Calculated properties

When I substituting for S (site 1 of 2) in 4Hb-TaS2 [P63/mmc] (1 in 24) is calculated with PET-OMat-S (machine-learned potential) (remark: doubtful: it includes the strain energy of another functional's geometry), the substitutional energy is 0.95 eV.

We ran AM05 on Cl substituting for C in Ta3Al2C [P4132] (1 in 4) and found that its substitutional energy is 3.04 eV.

When gallium at the vanadium position (next to 6 Se) in Hf3 Se9 Te1 V2 [P3m1] (1 in 6) is calculated with DFT (r2SCAN) (remark: doubtful: it includes the strain energy of another functional's geometry), the substitutional energy is 1.32 eV.

When V substituting for P in CuPN2 [I-42d] (1 in 10) is calculated with DFT (r2SCAN), the substitutional energy is -1.44 eV.

We ran DFT (r2SCAN) on selenium at the sulfur position (site 3 of 3) in Cd3 S2 Te1 [Fdd2] (1 in 8) and found that its substitutional energy is 0.10 eV.

When aluminum at the germanium position (site 1 of 5) in Ga1 Ge7 Ti4 [C2] (1 in 28) is calculated with DFT (r2SCAN), the substitutional energy is -0.03 eV.

When tin at the indium position (6-fold site) in In1 Se1 [Pmmn] (1 in 12) is calculated with DFT (PBEsol), the substitutional energy is 0.04 eV.

When aluminum at the silicon position in Pt1 Si2 [Pnnm] (1 in 16) is calculated with r2SCAN-L, the substitutional energy is -0.12 eV.

When hafnium at the tantalum position (site 1 of 2) in C1 Ta1 Ti1 [R3m] (1 in 8) is calculated with PET-OMat-S (machine-learned potential), the substitutional energy is -0.04 eV.

When cadmium at the iridium position (site 2 of 2) in Ir1 Ta1 [Pmma] (1 in 12) is calculated with DFT (PBEsol), the substitutional energy is 2.20 eV.

We ran r2SCAN+rVV10 on titanium at the chromium position in Cd1 Cl6 Cr1 Rb1 [P312] (1 in 6) and found that its substitutional energy is -1.63 eV.

When Ta substituting for Ti in Ti3Pd [Pm-3n] (1 in 24) is calculated with DFT (r2SCAN), the substitutional energy is 0.13 eV.

When antimony at the germanium position in Cu1 Ge2 Mg3 Sc3 [P31m] (1 in 6) is calculated with r2SCAN-L (remark: doubtful: it includes the strain energy of another functional's geometry), the substitutional energy is 0.14 eV.

When molybdenum at the titanium position in Al1 Ge2 La1 Ti1 [I-4m2] (1 in 5) is calculated with hybrid DFT (HSE06), the substitutional energy is 1.24 eV.

When Y substituting for Sc (11-fold site) in Sc6RuTe2 [P31m] (1 in 18) is calculated with PET-OMAD-S (machine-learned potential), the substitutional energy is -0.07 eV.

We ran r2SCAN+rVV10+SOC on lutetium at the molybdenum position in Mo1 P1 [P3m1] (1 in 18) (remark: doubtful: it includes the strain energy of another functional's geometry) and found that its substitutional energy is -0.21 eV.

When selenium at the tellurium position (site 2 of 2) in Ge1 La4 Te3 [Cmmm] (1 in 12) is calculated with DFT (r2SCAN), the substitutional energy is -0.81 eV.

We ran SevenNet-l3i5+D3(BJ) (machine-learned potential) on lead at the silver position in Ag2 Mg1 S4 Sn1 [P-42m] (1 in 8) and found that its substitutional energy is -0.03 eV.

When phosphorus at the germanium position in ZnGeO3 ilmenite (1 in 8) is calculated with hybrid DFT (HSE06) (remark: doubtful: it includes the strain energy of another functional's geometry), the substitutional energy is 1.61 eV.

When Hg substituting for Al in NiAs-type AlAs [P63/mmc] (1 in 18) is calculated with hybrid DFT (HSE06) (remark: doubtful: it includes the strain energy of another functional's geometry), the substitutional energy is 2.02 eV.

When aluminum at the silicon position (next to 9 Si, 4 Ti and 1 W) in Si8 Ti3 W1 [C222] (1 in 16) is calculated with DFT (r2SCAN), the substitutional energy is 0.01 eV.

When arsenic at the nitrogen position (site 6 of 7) in Ga3 In4 N7 [Cm] (1 in 21) is calculated with r2SCAN+D3(BJ)-ATM, the substitutional energy is 1.94 eV.

We ran AM05 on phosphorus at the nitrogen position (site 1 of 3) in Mg2 N4 Si1 Ti1 [Pmn21] (1 in 16) (remark: doubtful: it includes the strain energy of another functional's geometry) and found that its substitutional energy is 3.57 eV.

When lead at the indium position (site 2 of 2) in Ga1 In2 P3 [P21] (1 in 8) is calculated with DFT (PBEsol), the substitutional energy is 1.45 eV.

We ran DFT (PBEsol) on nitrogen at the boron position (site 4 of 4) in B3 Si1 [Imma] (1 in 24) and found that its substitutional energy is 2.88 eV.

We ran DFT (r2SCAN) on silicon at the gallium position in ordered CuGa0.5Al0.5O2 [P-3m1] (1 in 4) and found that its substitutional energy is 0.00 eV.

We ran r2SCAN-L on nickel at the copper position in Cu1 Ge1 Sr1 [P4/nmm] (1 in 8) (remark: doubtful: it includes the strain energy of another functional's geometry) and found that its substitutional energy is -0.10 eV.

When magnesium at the titanium position (3-fold site) in Ti3ZnC2 MAX phase (1 in 24) is calculated with SevenNet-0 (machine-learned potential), the substitutional energy is 2.10 eV.

When bromine at the selenium position (site 2 of 2) in Pb3 S1 Se1 Te1 [P3m1] (1 in 6) is calculated with DFT (LDA) (remark: doubtful: it includes the strain energy of another functional's geometry), the substitutional energy is -0.33 eV.

We ran DFT (PBEsol) on lead at the aluminum position in Al2 Fe1 Ru1 [Fm-3m] (1 in 16) (remark: doubtful: two programs disagree under PBEsol) and found that its substitutional energy is 2.96 eV.

When magnesium at the scandium position in C14 Laves phase ScTc2 [P63/mmc] (1 in 12) is calculated with DFT (PBEsol), the substitutional energy is 1.12 eV.

When nitrogen at the oxygen position (site 3 of 6) in alpha-CuI2O6 (1 in 24) is calculated with DFT (r2SCAN), the substitutional energy is 4.15 eV.